Relaxed structures from a DFT study of these cases:
- an In dangling bond (backed by two P and one O) with Si in place of the In near the interface of HfO2 on In-terminated InP(001)
- an In dangling bond (backed by two P and one O) near the interface of HfO2 on In-terminated InP(001)

They can include metastable forms and reference structures, such as a clean host or a free molecule. Learned potentials proposed many of the starting structures, and made any amorphous part.

A periodic cell (HHf40In47O91P40Si), relaxed in r2SCAN:
220
Lattice="11.8136 0 0 0 11.8136 0 -0.8021 0.7051 27.9106" pbc="T T T"
O 1.313 1.636 0.235
In 9.128 5.644 0.191
In 11.701 8.824 0.23
In 5.349 9.339 0.286
Si 8.536 0.179 0.406
In 11.358 3.016 0.707
In 2.714 0.152 1.141
P 7.157 4.508 1.507
P 1.188 4.771 1.61
P 10.021 7.548 1.637
P 4.031 7.593 1.616
P 7.043 10.72 1.724
P 4.275 1.943 1.875
P 9.744 1.491 1.973
P 1.026 10.369 1.969
In 5.614 6.061 2.985
In 8.472 9.071 3.101
In 2.549 3.349 3.208
In 11.512 6.075 3.193
In 5.58 0.233 3.337
In 8.412 3.151 3.324
In 2.63 8.924 3.327
In 11.373 0.13 3.374
P 1.141 1.693 4.649
P 7.014 7.549 4.572
P 9.968 4.648 4.697
P 4.146 4.712 4.656
P 4.056 10.522 4.737
P 7.011 1.681 4.847
P 1.105 7.519 4.773
P 9.916 10.419 4.754
In 5.571 9.012 6.147
In 2.558 0.203 6.186
In 11.451 3.137 6.155
In 5.506 3.2 6.212
In 2.651 6.096 6.205
In 8.476 6.116 6.153
In 11.449 9.016 6.229
In 8.517 11.965 6.232
P 1.124 4.618 7.63
P 10.017 1.632 7.676
P 4.037 1.695 7.655
P 7.013 4.648 7.686
P 9.96 7.545 7.672
P 4.093 7.586 7.692
P 1.099 10.534 7.684
P 7.047 10.461 7.665
In 5.557 11.999 9.047
In 8.512 3.124 9.11
In 2.57 3.172 9.141
In 11.468 6.089 9.129
In 5.54 6.104 9.201
In 8.528 9.012 9.184
In 2.577 9.051 9.159
In 11.458 11.978 9.221
P 7.037 1.608 10.564
P 1.122 1.714 10.644
P 9.999 4.594 10.577
P 1.09 7.575 10.646
P 4.097 10.563 10.55
P 3.984 4.664 10.668
P 7.059 7.545 10.669
P 10.041 10.419 10.703
In 5.501 3.089 11.964
In 5.56 9.099 12.03
In 2.651 12.047 12.026
In -0.29 3.26 12.127
In 8.554 6.018 12.112
In 8.503 11.91 12.058
In 2.486 6.137 12.226
In 11.453 8.915 12.312
P 9.973 1.685 13.421
P 6.967 4.517 13.438
P 4.079 7.716 13.545
P 1.293 10.539 13.515
P 4.132 1.651 13.598
P 7.009 10.498 13.589
P 9.967 7.334 13.744
P 0.927 4.776 13.783
In 11.341 11.879 14.698
In 8.301 2.907 14.848
In 2.808 3.441 14.761
In 5.607 6.142 14.79
In 8.391 8.895 15.003
In 2.954 9.392 15.098
In 5.747 12.125 15.089
O 10.167 10.2 15.179
O 3.98 5.075 15.597
In 11.021 6.01 15.785
O 7.224 1.492 15.937
O 9.491 4.317 15.88
O 7.078 7.18 15.884
O 4.466 10.623 16.036
H 2.122 8.938 16.532
O -0.389 7.948 16.731
O 2.516 3.087 16.817
O -0.19 11.83 16.76
O 0.973 5.661 17.138
Hf 10.716 9.867 17.055
O 8.618 9.044 17.161
Hf 3.152 5.126 17.445
O 5.067 1.161 17.598
O 7.009 3.626 17.698
Hf 8.942 4.087 17.785
O 6.823 11.242 17.795
O 9.115 2.044 17.915
O 10.272 5.761 17.908
O 3.012 7.13 17.86
Hf 7.198 7.406 17.871
O -0.05 2.828 17.955
Hf 4.842 10.863 17.968
Hf 7.11 1.522 18.154
Hf 0.99 7.564 18.228
Hf 3.405 2.026 18.253
O 5.831 8.809 18.282
O 9.76 11.129 18.329
Hf 10.932 1.081 18.388
O 4.413 3.859 18.354
O 5.473 6.313 18.363
O 0.596 9.558 18.351
O 2.939 11.793 18.433
Hf 0.087 4.557 18.797
O 7.858 5.609 18.931
Hf 8.112 10.182 19.041
O 2.062 4.842 19.209
Hf 6.003 4.568 19.446
Hf 4.261 7.674 19.435
O 8.514 7.984 19.406
O 9.94 4.164 19.605
O 3.995 9.786 19.551
O 0.46 11.906 19.625
Hf 1.879 10.45 19.69
O 6.302 2.588 19.845
O -0.197 6.856 19.874
O 7.734 12.274 19.902
Hf 9.536 6.334 20.006
O 2.153 8.193 19.957
O 3.109 2.479 20.175
O 10.402 1.495 20.519
O 4.162 5.628 20.514
O 6.808 9.816 20.64
O 9.502 10.139 20.624
O 5.014 12.12 20.679
O 0.33 4.056 20.782
Hf 2.333 4.3 21.168
Hf 10.967 11.479 21.268
Hf 6.783 1.412 21.411
O 4.857 8.009 21.399
O 0.556 9.9 21.36
Hf 4.986 10.229 21.445
Hf 10.258 3.292 21.472
O 6.511 5.003 21.483
O 2.842 11.104 21.512
O 9.322 5.238 21.735
Hf 1.015 7.8 21.723
Hf 3.41 1.267 21.789
O 8.243 2.758 22.036
Hf 8.217 9.907 22.143
O 2.002 2.685 22.334
Hf 5.027 6.132 22.34
O 1.836 5.978 22.367
O 8.213 7.99 22.532
O 5.044 2.099 22.566
O 6.727 11.412 22.605
O 0.446 12.267 22.632
O -0.454 7.73 22.94
O 9.692 11.202 22.857
O 2.327 8.767 22.98
O 3.951 4.522 23.078
O -0.569 3.364 23.22
Hf 7.885 4.625 23.157
Hf 1.637 10.692 23.284
O 4.643 10.22 23.438
O 2.739 0.754 23.782
Hf 0.787 2.076 23.928
O 6.529 6.045 23.866
O 4.029 6.781 24.138
O 9.096 5.952 24.332
O 8.029 9.865 24.313
O -0.043 10.027 24.348
Hf 4.64 3.006 24.446
O 6.603 3.268 24.434
Hf 2.224 5.658 24.407
O 9.014 3.434 24.521
Hf 8.041 7.755 24.509
Hf 6.256 10.94 24.616
O 2.257 3.575 24.711
O 10.878 0.899 24.771
O 0.178 5.887 24.813
O 5.977 8.442 24.754
Hf 3.758 8.8 24.777
Hf 9.885 10.807 24.831
Hf -0.118 8.03 24.91
O 5.225 0.923 24.968
O 2.482 10.362 25.14
O 8.014 12.144 25.122
Hf 10.424 4.669 25.226
O 1.961 7.6 25.261
O 9.8 8.579 25.404
Hf 7.923 2.186 25.653
Hf 5.494 6.537 25.72
O -0.001 3.239 25.815
Hf 3.407 12.083 25.805
O 1.449 1.203 25.972
O 5.007 4.599 26.004
O 4.872 10.443 26.12
O 3.743 2.381 26.44
O 7.335 6.902 26.402
O 4.17 7.763 26.642
Hf -0.596 1.207 26.657
Hf 1.865 3.284 26.705
O 2.248 5.242 26.69
O 10.508 11.126 26.831
O 9.559 2.304 26.903
O 9.77 5.111 27.13
O 0.228 8.222 27.061
O 6.807 2.127 27.488
In 2.045 7.201 27.475
O 3.157 11.599 27.78
In 5.126 3.46 27.86

A periodic cell (HHf40In47O91P40Si, charge +2), relaxed in r2SCAN:
220
Lattice="11.8136 0 0 0 11.8136 0 -0.8021 0.7051 27.9106" pbc="T T T"
In 9.16 5.587 0.12
O 1.265 1.645 0.284
In 11.782 8.736 0.263
In 5.521 9.459 0.294
Si 8.767 0.854 0.456
In 11.669 3.288 0.81
In 2.757 0.169 1.134
P 7.491 10.89 1.445
P 7.168 4.578 1.48
P 10.075 7.485 1.609
P 4.174 7.698 1.567
P 1.452 4.981 1.7
P 4.323 1.967 1.832
P 1.077 10.385 1.935
P 9.981 1.82 2.058
In 5.718 6.181 2.982
In 8.661 9.144 3.043
In 5.86 0.331 3.152
In 11.625 6.185 3.236
In 2.724 3.432 3.263
In 2.775 9.009 3.297
In 11.52 0.185 3.384
In 8.434 3.358 3.369
P 7.148 7.669 4.516
P 1.264 1.781 4.623
P 4.282 10.639 4.577
P 10.087 4.744 4.704
P 4.293 4.816 4.67
P 10.027 10.507 4.729
P 7.128 1.753 4.807
P 1.241 7.635 4.765
In 2.743 0.274 6.107
In 8.584 6.228 6.145
In 5.682 9.099 6.103
In 8.613 0.218 6.227
In 11.549 3.193 6.161
In 5.62 3.265 6.212
In 2.747 6.172 6.208
In 11.571 9.112 6.229
P 4.146 1.761 7.633
P 1.213 4.687 7.61
P 7.136 10.53 7.643
P 1.251 10.629 7.624
P 10.113 1.689 7.657
P 7.13 4.723 7.652
P 10.07 7.638 7.653
P 4.201 7.674 7.652
In 5.64 0.235 9.046
In 2.649 3.222 9.123
In 8.601 3.181 9.099
In 11.544 6.146 9.121
In 2.666 9.11 9.137
In 5.626 6.163 9.167
In 8.608 9.073 9.176
In -0.245 12.027 9.191
P 7.122 1.661 10.544
P 4.17 10.615 10.54
P 1.196 1.769 10.624
P 10.073 4.646 10.565
P 4.066 4.721 10.629
P 1.166 7.636 10.62
P 7.135 7.594 10.644
P 10.131 10.475 10.673
In 5.562 3.129 11.936
In 5.614 9.124 12.013
In 8.579 11.95 12.041
In 2.701 12.083 12.014
In -0.232 3.294 12.12
In 8.596 6.044 12.1
In 2.545 6.172 12.195
In -0.306 8.947 12.298
P 10.03 1.718 13.43
P 7.008 4.546 13.434
P 4.124 7.745 13.526
P 1.329 10.58 13.502
P 4.19 1.687 13.566
P 7.074 10.52 13.559
P 10.005 7.356 13.732
P 0.982 4.82 13.759
In 2.845 3.457 14.728
In 11.371 11.887 14.715
In 8.321 2.909 14.837
In 5.609 6.143 14.785
In 8.405 8.892 14.993
In 5.773 12.116 15.045
In 2.965 9.402 15.078
O 10.189 10.202 15.178
O 3.984 5.095 15.622
In 11.002 6.008 15.781
O 7.212 1.509 15.935
O 9.493 4.328 15.904
O 7.083 7.169 15.89
O 4.464 10.659 16.012
H 2.151 8.948 16.523
O -0.419 7.933 16.75
O 2.493 3.077 16.782
O -0.197 11.828 16.786
Hf 10.699 9.862 17.055
O 0.909 5.628 17.156
O 8.597 9.05 17.157
Hf 3.081 5.1 17.431
O 5.026 1.165 17.636
O 6.956 3.624 17.703
Hf 8.889 4.098 17.792
O 6.789 11.241 17.778
O 9.092 2.055 17.923
O 2.949 7.104 17.871
Hf 7.154 7.402 17.87
O -0.013 2.789 18.016
O 10.228 5.767 17.97
Hf 4.806 10.863 17.952
Hf 7.08 1.519 18.132
Hf 3.341 2.011 18.242
Hf 0.934 7.537 18.256
O 5.779 8.808 18.253
O 9.723 11.131 18.315
Hf 10.904 1.066 18.402
O 4.344 3.85 18.37
O 5.437 6.311 18.385
O 0.571 9.538 18.361
O 2.893 11.776 18.443
Hf 0.028 4.533 18.822
O 7.806 5.599 18.952
Hf 8.081 10.179 19.006
O 1.995 4.836 19.235
Hf 5.947 4.544 19.434
Hf 4.212 7.665 19.42
O 8.473 7.98 19.399
O 9.884 4.111 19.608
O 3.961 9.775 19.556
Hf 1.845 10.423 19.695
O 0.422 11.881 19.661
O 6.28 2.571 19.855
O -0.247 6.867 19.932
O 7.695 12.249 19.893
Hf 9.468 6.328 20.025
O 2.115 8.178 19.978
O 3.037 2.463 20.178
O 4.095 5.607 20.523
O 10.36 1.465 20.554
O 6.782 9.788 20.623
O 9.493 10.13 20.599
O 4.963 12.088 20.683
O 0.252 4.053 20.833
Hf 2.264 4.271 21.177
Hf 10.935 11.448 21.289
Hf 6.723 1.351 21.383
O 4.835 7.985 21.395
O 0.512 9.868 21.393
Hf 4.96 10.202 21.442
Hf 10.194 3.268 21.468
O 6.436 4.947 21.494
O 2.788 11.072 21.544
O 9.227 5.163 21.724
Hf 0.931 7.771 21.716
Hf 3.311 1.229 21.765
O 8.196 2.682 22.103
Hf 8.214 9.829 22.095
O 1.884 2.64 22.343
Hf 4.962 6.121 22.311
O 1.767 5.958 22.38
O 4.943 2.036 22.547
O 8.248 7.898 22.456
O 6.7 11.333 22.609
O 0.419 12.222 22.702
O 9.666 11.145 22.873
O -0.504 7.664 22.973
O 2.275 8.73 23.007
O 3.823 4.496 23.077
Hf 7.776 4.53 23.133
O 11.074 3.331 23.331
Hf 1.605 10.632 23.32
O 4.57 10.202 23.439
O 6.495 6.052 23.827
O 2.784 0.831 23.856
Hf 0.688 2.024 23.96
O 4.003 6.757 24.105
O 8.051 9.733 24.244
Hf 4.448 2.955 24.346
O 6.408 3.276 24.253
O 9.033 5.799 24.292
Hf 2.166 5.63 24.389
Hf 8.049 7.645 24.438
O -0.071 9.952 24.372
Hf 6.27 10.742 24.588
O 2.074 3.541 24.713
O 5.972 8.465 24.735
O 8.797 3.256 24.807
O 0.126 5.798 24.848
Hf 3.703 8.761 24.77
Hf 9.852 10.707 24.84
O 10.793 0.838 24.856
Hf -0.146 7.942 24.935
O 5.402 0.952 25.083
Hf 10.357 4.53 25.151
O 2.462 10.354 25.167
O 7.944 11.927 25.201
O 1.938 7.529 25.255
O 9.769 8.45 25.416
Hf 7.451 1.985 25.484
Hf 5.479 6.505 25.671
Hf 3.45 12.06 25.817
O -0.18 3.099 25.927
O 4.943 4.589 25.958
O 1.383 1.099 26.055
O 4.857 10.416 26.105
O 7.333 6.838 26.349
O 3.669 2.364 26.372
O 4.15 7.697 26.598
Hf -0.646 1.083 26.728
Hf 1.794 3.224 26.704
O 2.221 5.16 26.748
O 10.527 10.98 26.84
O 9.805 4.98 27.143
O 0.274 8.147 27.074
O 9.088 1.506 27.185
O 6.788 2.349 27.482
In 2.107 7.162 27.491
In 5.002 3.609 27.834
O 3.28 11.668 27.811

A periodic cell (HHf40In47O91P40Si), relaxed in r2SCAN:
220
Lattice="11.8136 0 0 0 11.8136 0 -0.8021 0.7051 27.9106" pbc="T T T"
O 4.292 10.937 0.009
O 1.051 1.865 0.213
In 9.285 5.357 0.207
In 11.668 8.716 0.278
In 5.645 9.39 0.374
Si 8.75 0.916 0.479
In 11.49 3.511 0.841
In 2.68 0.107 0.916
P 6.953 4.702 1.492
P 7.48 10.963 1.497
P 9.889 7.604 1.634
P 4.11 7.747 1.591
P 4.143 1.956 1.752
P 1.419 5.073 1.764
P 1 10.429 1.897
P 9.93 1.858 2.096
In 5.554 6.182 3.036
In 5.741 0.393 3.095
In 8.686 9.27 3.111
In 2.662 3.459 3.247
In 11.499 6.312 3.175
In 8.31 3.439 3.273
In 2.693 9.087 3.281
In 11.46 0.218 3.366
P 7.075 7.725 4.498
P 1.192 1.822 4.628
P 4.217 10.687 4.585
P 4.173 4.828 4.748
P 9.998 4.791 4.651
P 7.034 1.815 4.768
P 1.159 7.701 4.764
P 9.998 10.61 4.831
In 2.676 0.322 6.097
In 11.455 3.25 6.115
In 8.508 6.273 6.099
In 5.625 9.129 6.085
In 8.52 0.317 6.222
In 5.559 3.295 6.22
In 2.632 6.218 6.214
In 11.523 9.158 6.257
P 1.117 4.716 7.62
P 7.073 10.575 7.637
P 4.085 1.789 7.651
P 10.043 1.756 7.669
P 7.078 4.763 7.655
P 4.13 7.708 7.652
P 10.004 7.659 7.651
P 1.207 10.675 7.654
In 5.579 0.26 9.045
In 8.541 3.233 9.107
In 2.578 3.257 9.107
In 11.468 6.174 9.124
In 2.62 9.144 9.142
In 11.502 0.262 9.179
In 5.563 6.196 9.152
In 8.548 9.108 9.151
P 7.07 1.684 10.548
P 1.146 1.797 10.634
P 4.009 4.741 10.629
P 10.021 4.673 10.593
P 7.085 7.62 10.638
P 1.116 7.655 10.622
P 4.127 10.637 10.559
P 10.08 10.496 10.666
In 5.506 3.145 11.931
In 5.579 9.145 12.014
In 8.526 11.963 12.031
In 2.653 12.106 12.014
In -0.282 3.312 12.128
In 8.548 6.079 12.102
In 2.498 6.192 12.192
In -0.354 8.966 12.287
P 9.996 1.712 13.426
P 6.969 4.554 13.423
P 4.092 7.756 13.524
P 1.3 10.586 13.504
P 4.151 1.694 13.578
P 7.037 10.531 13.573
P 9.976 7.37 13.737
P 0.947 4.827 13.774
In 2.813 3.465 14.741
In 11.339 11.885 14.714
In 8.277 2.904 14.814
In 5.59 6.162 14.77
In 8.384 8.906 15.001
In 2.943 9.41 15.081
In 5.734 12.122 15.069
O 10.17 10.2 15.193
O 3.982 5.09 15.608
In 11.016 6.005 15.769
O 7.206 1.492 15.931
O 9.477 4.307 15.86
O 7.065 7.177 15.88
O 4.455 10.635 16.037
H 2.121 8.919 16.506
O -0.398 7.921 16.746
O 2.519 3.076 16.796
O -0.181 11.796 16.778
O 0.957 5.627 17.143
Hf 10.715 9.841 17.06
O 8.605 9.024 17.162
Hf 3.14 5.103 17.444
O 5.047 1.141 17.623
O 6.977 3.591 17.702
Hf 8.908 4.068 17.752
O 6.807 11.217 17.791
O 9.11 2.023 17.906
O 10.254 5.73 17.904
O 2.988 7.107 17.869
Hf 7.172 7.379 17.864
O 0.003 2.761 17.985
Hf 4.823 10.841 17.978
Hf 7.099 1.495 18.142
Hf 3.371 1.996 18.247
Hf 0.968 7.522 18.251
O 5.808 8.785 18.278
O 9.746 11.098 18.329
Hf 10.927 1.038 18.398
O 4.384 3.826 18.368
O 5.45 6.281 18.366
O 0.603 9.521 18.362
O 2.924 11.761 18.46
Hf 0.07 4.513 18.786
O 7.834 5.574 18.922
Hf 8.094 10.147 19.032
O 2.038 4.817 19.217
Hf 5.977 4.527 19.445
Hf 4.239 7.641 19.441
O 8.492 7.947 19.396
O 9.92 4.095 19.551
O 3.982 9.752 19.573
O 0.457 11.858 19.647
Hf 1.871 10.393 19.717
O 6.288 2.544 19.856
O -0.224 6.82 19.888
O 7.708 12.226 19.902
Hf 9.504 6.296 20
O 2.143 8.144 19.981
O 3.094 2.435 20.181
O 10.368 1.41 20.509
O 4.14 5.598 20.515
O 6.806 9.762 20.645
O 9.504 10.084 20.608
O 4.981 12.059 20.687
O 0.286 4.024 20.785
Hf 2.297 4.281 21.167
Hf 10.964 11.396 21.276
Hf 6.726 1.321 21.394
Hf 10.176 3.222 21.389
O 4.852 7.971 21.41
O 0.547 9.835 21.365
O 6.465 4.927 21.487
Hf 4.985 10.172 21.482
O 2.833 11.036 21.585
O 9.249 5.134 21.675
Hf 3.333 1.207 21.779
Hf 0.991 7.753 21.754
O 8.21 2.658 22.049
Hf 8.24 9.805 22.132
O 1.945 2.641 22.317
Hf 5 6.099 22.344
O 1.848 5.944 22.371
O 8.254 7.884 22.491
O 4.945 1.976 22.597
O 6.718 11.31 22.62
O 0.468 12.177 22.638
O 9.717 11.108 22.877
O -0.473 7.662 22.966
O 3.883 4.486 23.08
Hf 7.803 4.503 23.145
O 2.284 8.711 23.054
O 11.122 3.244 23.173
Hf 1.647 10.62 23.381
O 4.622 10.149 23.481
O 6.529 6.014 23.835
Hf 0.728 2.01 23.864
O 2.687 0.795 23.953
O 4.06 6.767 24.127
O 9.087 5.763 24.23
O 6.442 3.261 24.265
O 8.087 9.72 24.279
Hf 4.464 2.947 24.42
Hf 2.273 5.6 24.439
O -0.011 9.911 24.393
Hf 8.106 7.608 24.49
Hf 6.314 10.737 24.626
O 8.859 3.2 24.709
O 2.193 3.504 24.713
O 0.249 5.778 24.717
O 6.043 8.417 24.801
O 10.973 0.734 24.855
Hf 3.762 8.731 24.87
Hf 9.919 10.673 24.864
Hf 10.486 4.472 24.958
Hf -0.08 7.9 24.954
O 5.416 0.925 25.12
O 2.52 10.335 25.227
O 7.988 11.948 25.168
O 1.997 7.515 25.336
O 9.829 8.434 25.398
Hf 7.509 2.001 25.501
O -0.006 2.922 25.664
Hf 5.563 6.484 25.734
O 4.908 4.57 25.924
Hf 3.512 12.017 25.938
O 4.925 10.37 26.146
O 3.676 2.338 26.39
O 7.43 6.724 26.363
O 1.471 0.935 26.591
Hf 1.768 3.209 26.73
O 4.222 7.661 26.656
Hf -0.658 1.131 26.758
O 10.218 4.812 26.816
O 2.2 5.147 26.754
O 10.48 11.003 26.854
O 0.24 8.165 27.082
O 9.061 1.536 27.183
O 6.784 2.413 27.487
In 2.047 7.134 27.578
In 4.96 3.653 27.879

A periodic cell (HHf40In47O91P40Si, charge +1, net moment 1 μB), relaxed in r2SCAN:
220
Lattice="11.8136 0 0 0 11.8136 0 -0.8021 0.7051 27.9106" pbc="T T T"
In 9.244 5.452 0.148
O 1.088 1.828 0.246
In 11.721 8.722 0.277
In 5.642 9.378 0.339
Si 8.76 0.89 0.473
In 2.711 0.102 0.912
In 11.58 3.413 0.866
P 7.059 4.64 1.48
P 7.501 10.929 1.477
P 9.971 7.545 1.618
P 4.148 7.717 1.583
P 4.181 1.951 1.746
P 1.424 5.059 1.748
P 1.036 10.42 1.898
P 9.937 1.854 2.089
In 5.637 6.177 3.013
In 5.77 0.367 3.089
In 8.683 9.215 3.084
In 2.686 3.448 3.241
In 11.544 6.268 3.217
In 8.35 3.404 3.332
In 2.73 9.061 3.278
In 11.493 0.216 3.366
P 7.109 7.704 4.505
P 1.224 1.812 4.624
P 4.243 10.67 4.574
P 4.226 4.818 4.705
P 10.029 4.772 4.68
P 7.051 1.779 4.774
P 1.196 7.685 4.763
P 10.019 10.574 4.782
In 2.703 0.304 6.097
In 11.493 3.227 6.136
In 8.537 6.257 6.124
In 5.647 9.119 6.087
In 8.554 0.277 6.212
In 5.578 3.281 6.216
In 2.682 6.2 6.201
In 11.545 9.148 6.246
P 4.106 1.777 7.643
P 1.158 4.708 7.611
P 4.159 7.694 7.646
P 10.032 7.656 7.65
P 7.099 10.557 7.633
P 1.227 10.662 7.642
P 10.066 1.728 7.659
P 7.095 4.746 7.652
In 5.604 0.25 9.042
In 2.604 3.245 9.112
In 8.564 3.212 9.101
In 11.5 6.165 9.119
In 2.64 9.13 9.136
In 11.525 0.245 9.181
In 5.586 6.183 9.155
In 8.571 9.095 9.158
P 7.09 1.675 10.544
P 4.144 10.629 10.548
P 1.163 1.788 10.628
P 4.029 4.735 10.627
P 10.042 4.664 10.577
P 1.136 7.648 10.618
P 7.104 7.61 10.637
P 10.099 10.489 10.666
In 5.526 3.14 11.929
In 5.592 9.137 12.011
In 8.546 11.958 12.032
In 2.67 12.097 12.009
In -0.264 3.307 12.124
In 8.566 6.065 12.097
In 2.514 6.185 12.192
In -0.336 8.959 12.287
P 10.008 1.714 13.425
P 6.983 4.552 13.424
P 4.103 7.754 13.522
P 1.309 10.585 13.5
P 4.163 1.693 13.569
P 7.05 10.527 13.566
P 9.985 7.366 13.732
P 0.959 4.826 13.768
In 2.823 3.462 14.736
In 11.349 11.886 14.712
In 8.291 2.905 14.818
In 5.595 6.155 14.77
In 8.39 8.902 14.997
In 2.949 9.41 15.076
In 5.745 12.12 15.052
O 10.175 10.202 15.188
O 3.982 5.094 15.614
In 11.008 6.01 15.771
O 7.2 1.502 15.933
O 9.478 4.318 15.872
O 7.066 7.173 15.885
O 4.453 10.65 16.025
H 2.133 8.93 16.511
O -0.409 7.929 16.75
O 2.508 3.078 16.792
O -0.19 11.81 16.781
O 0.936 5.631 17.147
Hf 10.706 9.852 17.058
O 8.595 9.037 17.159
Hf 3.114 5.105 17.436
O 5.033 1.152 17.634
O 6.961 3.605 17.705
Hf 8.894 4.084 17.76
O 6.793 11.228 17.787
O 9.098 2.039 17.91
O 10.241 5.748 17.925
O 2.967 7.107 17.875
Hf 7.156 7.391 17.865
O -0.007 2.773 17.994
Hf 4.81 10.851 17.966
Hf 7.086 1.505 18.136
Hf 3.355 2.005 18.25
Hf 0.949 7.531 18.256
O 5.786 8.797 18.267
O 9.731 11.114 18.322
Hf 10.913 1.051 18.396
O 4.362 3.839 18.373
O 5.439 6.296 18.383
O 0.59 9.531 18.365
O 2.907 11.768 18.458
Hf 0.049 4.522 18.793
O 7.819 5.587 18.928
Hf 8.084 10.161 19.019
O 2.016 4.822 19.221
Hf 5.964 4.532 19.437
Hf 4.222 7.655 19.437
O 8.478 7.964 19.396
O 9.901 4.105 19.565
O 3.97 9.765 19.573
Hf 1.857 10.408 19.713
O 0.439 11.868 19.652
O 6.277 2.553 19.857
O -0.238 6.843 19.908
O 7.696 12.236 19.9
Hf 9.486 6.314 20.004
O 2.129 8.16 19.986
O 3.068 2.445 20.189
O 10.358 1.435 20.522
O 4.106 5.602 20.529
O 6.793 9.773 20.638
O 9.497 10.105 20.603
O 4.965 12.075 20.697
O 0.267 4.037 20.799
Hf 2.281 4.284 21.165
Hf 10.949 11.421 21.279
Hf 6.717 1.33 21.389
Hf 10.173 3.246 21.405
O 4.844 7.975 21.408
O 0.528 9.85 21.384
O 6.446 4.928 21.489
Hf 4.972 10.186 21.468
O 2.809 11.053 21.58
O 9.226 5.149 21.685
Hf 0.968 7.767 21.747
Hf 3.309 1.218 21.786
O 8.2 2.667 22.066
Hf 8.232 9.814 22.116
O 1.913 2.653 22.33
Hf 4.984 6.105 22.331
O 1.806 5.947 22.387
O 8.263 7.886 22.471
O 4.928 1.989 22.597
O 6.716 11.319 22.617
O 0.446 12.209 22.651
O 9.702 11.121 22.881
O -0.481 7.65 22.981
O 2.281 8.728 23.043
O 3.856 4.488 23.09
Hf 7.791 4.504 23.135
O 11.082 3.3 23.227
Hf 1.622 10.637 23.372
O 4.604 10.172 23.467
O 6.521 6.023 23.828
Hf 0.684 2.048 23.878
O 2.68 0.806 23.952
O 4.038 6.757 24.119
O 6.433 3.259 24.264
O 9.073 5.76 24.256
O 8.08 9.716 24.263
Hf 4.458 2.954 24.401
Hf 2.229 5.603 24.417
O -0.032 9.918 24.392
Hf 8.086 7.617 24.459
Hf 6.306 10.734 24.609
O 8.842 3.2 24.75
O 2.144 3.506 24.723
O 0.189 5.766 24.806
O 6.022 8.425 24.763
Hf 3.739 8.742 24.824
O 10.962 0.753 24.868
Hf 9.899 10.675 24.86
Hf -0.104 7.906 24.955
O 5.424 0.921 25.113
Hf 10.418 4.484 25.07
O 2.501 10.337 25.217
O 7.987 11.932 25.182
O 1.976 7.506 25.301
O 9.806 8.431 25.407
Hf 7.485 1.982 25.499
O -0.059 2.968 25.739
Hf 5.531 6.489 25.702
O 4.92 4.576 25.936
Hf 3.51 12.016 25.91
O 4.913 10.365 26.123
O 3.682 2.341 26.371
O 7.396 6.762 26.352
O 1.474 0.946 26.575
O 4.197 7.671 26.629
Hf 1.788 3.207 26.732
Hf -0.649 1.102 26.769
O 2.207 5.141 26.775
O 10.484 10.987 26.854
O 9.961 4.872 26.974
O 0.263 8.157 27.082
O 9.078 1.522 27.191
O 6.789 2.384 27.486
In 2.083 7.144 27.545
In 4.98 3.634 27.863
O 3.496 11.637 27.898
